According to r2SCAN with HSE06's shift, a-Si₀.₅Al₀.₃₅Sr₀.₁₅O₁.₄₁₃N₀.₁₇₅ (remark: a learned potential made the glass) has a calculated E_g (Tauc) of 5.868 eV and a refractive index n at λ = 633 nm of 1.622.
At the r2SCAN with HSE06's shift level, amorphous Hf53Ta26Si12Ti9 oxide (remark: a learned potential made the glass) shows a calculated E_g (Tauc) of 4.611 eV and a refractive index n at λ = 633 nm of 2.052.
At the r2SCAN with HSE06's shift level, amorphous Si61Al39 oxide (remark: a learned potential made the glass) shows a calculated E_g (Tauc) of 6.426 eV and a refractive index n at λ = 633 nm of 1.515.
At the r2SCAN with HSE06's shift level, a-Sb₄₁Te₃₀S₂₉ (remark: a learned potential made the glass; this method failed a lab check: Tauc gap, between like materials) shows a calculated E_g (Tauc) of 0.963 eV.
According to r2SCAN with HSE06's shift, a-Ge₁₁Si₂₃Te₆₆ (remark: a learned potential made the glass; this method failed a lab check: Tauc gap, between like materials) has a calculated E_g (Tauc) of 0.880 eV.
At the r2SCAN with HSE06's shift level, a-(La₂O₃)₀.₄₉₃(HfO₂)₀.₃₂₈(TiO₂)₀.₁₇₉ (remark: a learned potential made the glass) shows a calculated E_g (Tauc) of 4.687 eV and a refractive index n at λ = 633 nm of 2.089.
According to r2SCAN with HSE06's shift, a-(Al₂O₃)₀.₅₆₂(SiO₂)₀.₃₄₄(BaO)₀.₀₉₄ (remark: a learned potential made the glass) has a calculated E_g (Tauc) of 5.822 eV and a refractive index n at λ = 633 nm of 1.625.
According to r2SCAN with HSE06's shift, a-Ge₂₈Se₃₇S₃₅ (remark: a learned potential made the glass; this method failed a lab check: Tauc gap, between like materials) has a calculated E_g (Tauc) of 1.787 eV.
According to r2SCAN with HSE06's shift, a-Ge₂₅Sb₉Te₄₀Se₂₆ (remark: a learned potential made the glass; this method failed a lab check: Tauc gap, between like materials) has a calculated E_g (Tauc) of 0.924 eV.
According to r2SCAN with HSE06's shift, a-(ZrO₂)₀.₄₅(HfO₂)₀.₃₆(MgO)₀.₁₉ (remark: a learned potential made the glass) has a calculated E_g (Tauc) of 5.217 eV and a refractive index n at λ = 633 nm of 2.097.
According to r2SCAN with HSE06's shift, a-(Y₂O₃)₀.₄₇₁(ZrO₂)₀.₅₂₉ (remark: a learned potential made the glass) has a calculated E_g (Tauc) of 5.295 eV and a refractive index n at λ = 633 nm of 2.062.
According to r2SCAN with HSE06's shift, amorphous As45Te29Se26 (remark: a learned potential made the glass; this method failed a lab check: Tauc gap, between like materials) has a calculated E_g (Tauc) of 1.000 eV.
According to r2SCAN with HSE06's shift, amorphous B36Si33Al31 oxynitride with 36% N (remark: a learned potential made the glass) has a calculated E_g (Tauc) of 5.135 eV and a refractive index n at λ = 633 nm of 1.721.
According to r2SCAN with HSE06's shift, a-Ge₂₅Si₁₈Te₃₉S₁₈ (remark: a learned potential made the glass; this method failed a lab check: Tauc gap, between like materials) has a calculated E_g (Tauc) of 0.921 eV.
According to r2SCAN with HSE06's shift, a-(MgO)₀.₄₉₇(Al₂O₃)₀.₂₄₂(SiO₂)₀.₂₆₁ (remark: a learned potential made the glass) has a calculated E_g (Tauc) of 5.317 eV and a refractive index n at λ = 633 nm of 1.629.
At the r2SCAN with HSE06's shift level, amorphous Al54Ca46 oxide (remark: a learned potential made the glass) shows a calculated E_g (Tauc) of 5.298 eV and a refractive index n at λ = 633 nm of 1.707.
According to r2SCAN with HSE06's shift, a-(HfO₂)₀.₆₈₉(Al₂O₃)₀.₁₃(TiO₂)₀.₁₈₁ (remark: a learned potential made the glass) has a calculated E_g (Tauc) of 4.331 eV and a refractive index n at λ = 633 nm of 2.066.
At the r2SCAN with HSE06's shift level, a-(Al₂O₃)₀.₆₉₅(HfO₂)₀.₃₀₅ (remark: a learned potential made the glass) shows a calculated E_g (Tauc) of 5.844 eV and a refractive index n at λ = 633 nm of 1.762.
According to r2SCAN with HSE06's shift, a-(Nb₂O₅)₀.₉₃(La₂O₃)₀.₀₇ (remark: a learned potential made the glass) has a calculated E_g (Tauc) of 4.158 eV.
According to r2SCAN with HSE06's shift, a-Ge₁₆As₁₁Se₇₃ (remark: a learned potential made the glass; this method failed a lab check: Tauc gap, between like materials) has a calculated E_g (Tauc) of 1.639 eV.
According to r2SCAN with HSE06's shift, a-Ge₂₆Sb₂₉Te₄₀Se₅ (remark: a learned potential made the glass; this method failed a lab check: Tauc gap, between like materials) has a calculated E_g (Tauc) of 0.411 eV.
At the r2SCAN with HSE06's shift level, amorphous Al63Sr37 oxide (remark: a learned potential made the glass) shows a calculated E_g (Tauc) of 5.167 eV and a refractive index n at λ = 633 nm of 1.681.
At the r2SCAN with HSE06's shift level, amorphous La59Hf41 oxide (remark: a learned potential made the glass) shows a calculated E_g (Tauc) of 5.249 eV and a refractive index n at λ = 633 nm of 2.066.
At the r2SCAN with HSE06's shift level, a-In₁₇Si₂₉Te₅₄ (remark: a learned potential made the glass; this method failed a lab check: Tauc gap, between like materials) shows a calculated E_g (Tauc) of 0.857 eV.
According to r2SCAN with HSE06's shift, amorphous As29Ge28Se43 (remark: a learned potential made the glass; this method failed a lab check: Tauc gap, between like materials) has a calculated E_g (Tauc) of 1.249 eV.
At the r2SCAN with HSE06's shift level, a-(Al₂O₃)₀.₈₂₉(Y₂O₃)₀.₀₇₆(HfO₂)₀.₀₉₅ (remark: a learned potential made the glass) shows a calculated E_g (Tauc) of 5.824 eV and a refractive index n at λ = 633 nm of 1.720.
At the r2SCAN with HSE06's shift level, amorphous As24Sn10Se66 (remark: a learned potential made the glass; this method failed a lab check: Tauc gap, between like materials) shows a calculated E_g (Tauc) of 1.449 eV.
At the r2SCAN with HSE06's shift level, a-As₁₇Sb₃₅Te₄₈ (remark: a learned potential made the glass; this method failed a lab check: Tauc gap, between like materials) shows a calculated E_g (Tauc) of 0.555 eV.
According to r2SCAN with HSE06's shift, a-(HfO₂)₀.₈₆(MgO)₀.₁₄ (remark: a learned potential made the glass) has a calculated E_g (Tauc) of 5.474 eV and a refractive index n at λ = 633 nm of 2.062.
At the r2SCAN with HSE06's shift level, a-(TiO₂)₀.₃₈₅(HfO₂)₀.₃₇₃(Ta₂O₅)₀.₁₆₁(Nb₂O₅)₀.₀₈₁ (remark: a learned potential made the glass) shows a calculated E_g (Tauc) of 4.350 eV and a refractive index n at λ = 633 nm of 2.197.
According to r2SCAN with HSE06's shift, a-Si₀.₆₈Sr₀.₂₇Al₀.₀₅O₀.₅₁N₀.₇₉₇ (remark: a learned potential made the glass) has a calculated E_g (Tauc) of 4.465 eV and a refractive index n at λ = 633 nm of 1.863.
At the r2SCAN with HSE06's shift level, a-Si₀.₇₁Al₀.₂₉O₁.₁₀₈N₀.₄₉₈ (remark: a learned potential made the glass) shows a calculated E_g (Tauc) of 5.607 eV and a refractive index n at λ = 633 nm of 1.710.